Within r2SCAN+rVV10//rev-vdW-DF2, AlClF adsorbed on Al/Co-terminated CoAl(110) (remark: the same calculation in rev-vdW-DF2 missed its lab check; the slab's lower magnetic state isn't used) is found to have an energy of formation from Al(s), HCl(g), HF(g) and H2(g) of -4.30 eV.
an isolated pair of neutral Ge and Ag atoms (lowest electronic state found) was studied in scalar-relativistic r2SCAN, where its HOMO energy at 0.7 Å equals -5.14 eV, its HOMO energy at 0.8 Å equals -5.72 eV, its HOMO energy at 0.9 Å equals -5.53 eV, its HOMO energy at 1 Å equals -5.06 eV, its HOMO energy at 1.1 Å equals -5.39 eV and its HOMO energy at 1.2 Å equals -5.19 eV.
Within rev-vdW-DF2, interstitially dissolved B in the subsurface region of NiAl(110) terminated by Al and Ni (1.4 B atoms/nm², most stable site 2.15 to 4.3 Å deep) (remark: a whole plane shifted sideways, so it may depend on the slab's size) is found to have a max. host atom displacement of 0.67 angstrom and a strain energy in the host matrix of 1.91 eV.
Al/β-Si3N4(0001) (single adatom, clean surface) (unreacted with the surface) was studied in rev-vdW-DF2 (remark: the same calculation in r2SCAN+rVV10 missed its lab check; the surface is metastable, as it has a lower form), where its adatom adsorption energy vs. free atom, sign chosen so that positive means bound equals 4.49 eV.
A Mg–H defect pair (Mg_Si–H_i) in α-quartz silicon dioxide (net spin 0 μB at charge +1 and 1 μB at charge 0, in a metastable form at charge +1) was studied in DD-r2SCAN (remark: it has rearranged away from the named sites; a lower electronic state was found; one vibration describes it poorly; such barriers missed their lab check, and real ones can be far lower), where its Marcus barrier for electron capture in charge state +1 equals 0.46 eV, its E_b,p (classical, CC diagram, q = 0 before capture) equals 0.80 eV and its non-radiative hole-capture barrier by Marcus theory, starting from charge state 0 equals 0.22 eV.
Within r2SCAN+rVV10, the reaction Si-C + CH3OH → Si-OCH3 + H-C of one molecule with one Si-C bond in amorphous Si36N22C28H54 (SiCN:H, [H] = 39 at.%) (at one 1.89 Å bond picked as typical, with the attacked Si bonded to 3 N and 1 C, and the leaving C to 2 H and 2 Si at angles of 107°, 110° and 115° to the bond) (remark: this method missed its lab check on reaction energies; the glass is a bond-switching model) is found to have a ΔE_rxn (vs. free molecule + empty glass, negative = favourable) of 0.25 eV.
A C–vacancy defect pair (C_Al–Vac_O) in alpha-aluminium oxide in R-3c (charge +1) was studied in r2SCAN meta-GGA, where its O Bader charge (mean of 2 atoms, 1.9 Å from defect centre) equals -1.42 e, its Bader charge of one Al atom 2.4 Å from the defect center equals 2.48 e, its Al Bader charge (mean of 2 atoms, 2.5 Å from defect centre) equals 2.49 e, its O Bader charge (mean of 4 atoms, 2.6 Å from defect centre) equals -1.67 e, its Bader charge of one O atom 2.7 Å from the defect center equals -1.64 e and its O Bader charge (mean of 2 atoms, 3.1 Å from defect centre) equals -1.68 e.
The etch step *HfBr2 + HBr(g) → *HfBr2-Br + H (on 1 O) (HBr splitting its H-Br bond; once the site has reacted with 2 HBr) on m-HfO2(001), clean surface (1.06 nm² cell) was studied in rev-vdW-DF2//r2SCAN+rVV10 (remark: not checked against measurements; other bonds change too; the product isn't quite the equation's; the surface is metastable, as it has a lower form), where its reaction energy referenced to the separated reactants equals -1.18 eV.
Within rev-vdW-DF2, Mo((CH3)3CN)2(N(CH3)2)2 adsorbed on Mo(111) (remark: some starts fell apart, so it may be short-lived) is found to have a zero-point energy change on adsorption (ΔZPE) of -0.03 eV, a net Bader charge of the adsorbate of -2.03 e, an adsorption-induced work function change at a coverage of one adsorbate per 1.55 nm² of -1.17 eV and an ω_max of the adsorbate (harmonic) of 3104 cm⁻¹.
Within ωB97M(2)//PBE0-D3(BJ), the gas-phase reaction Al(N(CH3)2)2(hfac) → Al(N(CH3)2)2 + hfac (hfac: hexafluoroacetylacetonate) (remark: not checked against measurements) is found to have a reaction enthalpy at 298 K of 567.6 kJ/mol.
Within ωB97X-D3(BJ), an intermediate in the homogeneous gas-phase conversion of TaCl5 and N2H4 into Ta(NH2NH)Cl4 and HCl via protolysis (singlet, whose only reacting bonds are the old H-N and the new Ta-N) is found to have an interatomic distance R(Ta-Cl) for the bond cleaved during the reaction of 4.31 angstrom, a Mayer bond order of the Ta–Cl bond broken in the reaction of 0.04, an interatomic distance R(H-N) for the bond cleaved during the reaction of 1.08 angstrom, a Mayer bond order of the H–N bond broken in the reaction of 0.78, a tantalum–nitrogen distance for the bond that the reaction forms of 2.17 angstrom and a MBO(Ta–N) for the bond formed during the reaction of 1.19.
An O atom (bonded to 1 In and 2 Ga; 4.00 Å from the defect) at an O vacancy (charge 0; the missing O was bonded to 1 In, 1 Ga and 2 Zn; nearest metals Ga at 1.7 Å, In at 1.8 Å, Zn at 2.5 Å, Zn at 2.6 Å and Ga at 3.4 Å) in amorphous InGaZnO4 (cooled at 270 K/ps) was studied in r2SCAN meta-GGA (remark: such values missed their lab check; a learned potential made the glass), where its ¹⁷O QCC (C_Q) equals 5.23 MHz and its electric field gradient asymmetry parameter equals 0.46.
A Mg-for-Ti substitution in anatase (titania) was studied in HSE06 hybrid DFT (remark: this charge state isn't settled), where its shortest Mg–O bond length, q = +4 equals 1.88 angstrom, its Mg displacement from the ideal lattice site, charge state +4 equals 0.29 angstrom, its shortest Mg–O bond length, q = +3 equals 1.88 angstrom, its Mg displacement from the ideal lattice site, charge state +3 equals 0.27 angstrom, its shortest Mg–O bond length, q = +1 equals 1.89 angstrom and its Mg displacement from the ideal lattice site, charge state +1 equals 0.51 angstrom.
Within HSE06 ΔSCF on r2SCAN geometries, a Ga atom (with a share of the trapped electrons; neighbours O at 1.88, 1.91 and 2.07 Å; nearest metal In at 2.81 Å; 1.28 Å from the defect) at an O vacancy (charge 0; the missing O was bonded to 1 In and 3 Ga; nearest metals Ga at 1.3 Å, In at 2.2 Å, Ga at 2.4 Å, Ga at 3.0 Å and In at 3.5 Å) in amorphous indium-gallium oxide (1:5 In:Ga) (remark: not checked against measurements; a learned potential made the glass) is found to have an E_B(Ga 2p) − ⟨E_B(Ga 2p, defect-free film)⟩ of -0.50 eV.
Within ωB97M-V/SMD//B3LYP-D4 with no outer waters, the reaction of [Fe(H2O)6]²⁺ with C3H3N2⁻ in water to give [Fe(C3H4N2)(OH)(H2O)4]⁺ and H2O (ligand, in any protonation state: pyrazole) (remark: this method missed its lab check; the method's mean absolute error on like measurements is 8.1 log units) is found to have a log K for binding at 25 °C of 13.7 and a standard Gibbs free energy of reaction at 25 °C of -78.0 kJ/mol.
Within ωB97M-V//ωB97X-D3(BJ), loss of neutral SiH3 from Te(SiH3)2⁻ to form Te(SiH3)⁻ in the gas phase (remark: not checked against measurements) is found to have a dissociation energy (T = 0 K) of 0.60 eV.